{"formula": "Pt₂Cu", "sg": "No. 227", "xc": "SCAN+rVV10", "volume [Å³/atom]": 15.5}
{"formula": "IrRu₅", "sg": "No. 65", "case": "(001) plane strained biaxially by -1%", "xc": "r2SCAN meta-GGA", "mean density of states in a window of roughly ±0.2 eV centred on E_F [states/eV per atom]": 0.952, "strain energy per atom [meV per atom]": 5.492, "mean biaxial stress (tension positive) [GPa]": -6.129}
{"formula": "ordered In₀.₈Ga₀.₂Sb", "sg": "No. 82", "xc": "r2SCAN meta-GGA", "volume [Å³/atom]": 33.9}
{"formula": "CaScAu", "sg": "No. 189", "xc": "r²SCAN+SOC", "mean density of states in a window of roughly ±0.2 eV centred on E_F [states/eV per atom]": 0.935}
{"formula": "La₂GaTe", "sg": "No. 166", "xc": "LAK", "remark": "doubtful: it includes the strain energy of another functional's geometry", "enthalpy of formation [eV per atom]": -1.13}
{"formula": "ordered Ba₀.₈Sr₀.₂Te", "sg": "No. 166", "xc": "B1WC", "calculated minimum direct band gap [eV]": 2.905}
{"formula": "C₄H₉NS₃", "sg": "No. 19", "xc": "rVV10", "enthalpy of formation [eV per atom]": -0.14}
{"formula": "RbInBiH", "sg": "No. 156", "xc": "optB88-vdW", "enthalpy of formation [eV per atom]": -0.34}
{"formula": "Sr₂LuRuO₆", "sg": "No. 123", "xc": "vdW-DF2", "remark": "not the ground state; doubtful", "spin polarization near the Fermi level [%]": 46.58}
{"formula": "Cs₂GeClBr₃", "sg": "No. 71", "case": "(001) plane strained biaxially by -3%", "xc": "SCAN+rVV10", "harmonic mean of the directional hole effective masses [m0]": 0.118, "strain energy per atom [meV per atom]": 12.13, "mean biaxial stress (tension positive) [GPa]": -1.874}
{"formula": "MoTi₂SSe₅", "sg": "No. 156", "xc": "MGGAC", "mean density of states in a window of roughly ±0.2 eV centred on E_F [states/eV per atom]": 0.313}
{"formula": "La₄CuAg₅", "sg": "No. 38", "xc": "r2SCAN meta-GGA", "mean density of states in a window of roughly ±0.2 eV centred on E_F [states/eV per atom]": 0.828, "G_VRH [GPa]": 13.11, "Hill-averaged Young's modulus [GPa]": 36.28, "Poisson's ratio (Voigt–Reuss–Hill average)": 0.384, "polycrystalline longitudinal sound velocity [km s⁻¹]": 3.054, "polycrystalline transverse sound velocity [km s⁻¹]": 1.324}